| Compound | Case | Functional | Remark | Result |
|---|---|---|---|---|
| reaction Ni(acac)2* → Ni(acac)* + acac* on Ni/Si-terminated NiSi(111) precovered with 2.6 N(CH3)2 per nm² | 1.54 nm² cell, acac: acetylacetonate | harmonic transition-state theory on rev-vdW-DF2 | this method missed its lab check on clean surfaces' barriers; the layer rearranges into a higher form than its reference, and a lower one may exist; a lower path may have been missed; any barrier to entering the layer is left out; may be too fast, as any rise to the separated fragments isn't counted; DFT didn't follow the whole path | base-10 logarithm of the reaction probability per incident gas molecule at 300 °C, if not blocked by the layer -0.2 |
| gaseous SiCl2(PMe3) | name: dichloro(trimethylphosphine)silicon | binary-encounter-Bethe (BEB) theory on G0W0 levels//ωB97X-D3(BJ) | not checked against measurements | σ_ion (total, electron impact, 50 eV) 23.8 Å²; σ_ion (total, electron impact, 70 eV) 24.3 Å²; σ_ion (total, electron impact, 100 eV) 22.9 Å²; σ_ion (total, electron impact, 200 eV) 17.4 Å²; σ_ion (total, electron impact, 500 eV) 9.83 Å²; σ_ion (total, electron impact, 1000 eV) 5.86 Å² |
| gaseous NbCl5(thf)⁻ | doublet, anion of: pentachloro(tetrahydrofuran)niobium | ωB97X-D3(BJ) | - | zero-point energy EZP 3.429 eV |
| otherwise clean InSb(110) surface | reaction H2(g) + Cl* → H* + HCl(g) (exchange with a surface group; the molecule's H atom bonds to the surface group's Cl atom, and the rest of the molecule stays on the surface) at a surface In atom, with an H-terminated Sb neighbour, 1.80 nm² supercell | HSE06-D3(BJ)//r²SCAN+rVV10 | not checked against measurements | activation barrier from the adsorbed state 0.96 eV; TS energy vs. separated reactants 0.84 eV; reverse activation energy from the adsorbed products 0.10 eV; overall reaction barrier, maximum energy rise from any state to a subsequent state, including product desorption 1.40 eV |